Calculated properties

Task: estimate the r2SCAN meta-GGA result for the scandium manganese ruthenium silicide Sc2Mn3RuSi4 (C222, #21).
Answer: average volume per atom 15.1 Å³/atom